First-principles data

ordered KIn1.5Ga1.5 (R3m) | PBE+D3 (remark: doubtful: it includes the strain energy of another functional's geometry) | enthalpy of formation 0.04 eV atom⁻¹
ScBiFe2O6 (R3), treated as non-magnetic | PBEsol (remark: doubtful) | energy relative to the ferromagnetically initialized state 312.5 meV per Fe atom
hafnium germanate (HfGeO4) (P-4m2) | PBE | crystal density 8.038 g cm⁻³ | ⟨d_NN⟩ 1.954 Å | cell length a 3.454 Å | lattice constant c 5.458 Å | average nearest-neighbor distance at the 4-coordinate Ge site 1.929 Å
Cs2NaSbCl6 (P4/mmm), P4/mmm order with 33% unlike pairs | revPBE (remark: doubtful: it includes the strain energy of another functional's geometry) | energy per atom referenced to the Fm-3m atomic arrangement 55.37 meV per atom
Li8HfO6 (R-3), under biaxial strain of +1.2% in the (11-20) plane | PET-OMAD-S+D3(BJ) (machine-learned potential) | volume per atom 8.5 Å^3/atom
ordered Cd0.5Zn0.5Te (P3m1), under biaxial strain of +3% in the (0001) plane | LDA (remark: without LO-TO splitting) | highest Γ-point phonon frequency 180 cm⁻¹
CdHgTe2 (P3m1), at 2 GPa | LDA | wavenumber of the lowest-lying optical phonon at the Brillouin zone centre (negative if imaginary) 19.02 cm⁻¹
AuSbS2 (P4mm), +1.2% uniaxial strain along [110] | PBE+D3(BJ) (remark: without LO-TO splitting) | highest Γ-point phonon frequency 315 cm⁻¹
Hf2TiVO8 (Cm), -2.25% strain applied along the [001] axis | PBEsol | volume per atom 13.0 Å^3/atom
ordered PdGe0.25Si0.75 (Pm) | PBEsol | average nearest-neighbor distance at the 10-coordinate Pd site 2.668 Å
ordered Si0.5Ge2.5C (P3m1) | GFN1-xTB (tight binding) | volume per atom 17.7 Å^3/atom
NiAg2O4 (I4_1/a) | PET-OMAD-S (machine-learned potential) | wavenumber of the lowest-lying optical phonon at the Brillouin zone centre (negative if imaginary) 113.2 cm⁻¹
Pt3Sb (I4/mmm), [100], [001] shear strain component = +2.25% | PBEsol | ΔE vs. the undeformed cell 1.470 meV per atom | stress in shear 1.224 GPa
PtNiGe (P6_3/mmc), at 10 GPa | PET-OMat-S (machine-learned potential) | volume per atom 13.1 Å^3/atom
ilmenite CoSnO3 (R-3), on the lattice of MnSnO3 | r2SCAN | highest spin magnetic moment among all atomic sites 2.705 μ_B
ScBN2 (P4/mmm) | LDA (remark: without LO-TO splitting) | highest Γ-point phonon frequency 745 cm⁻¹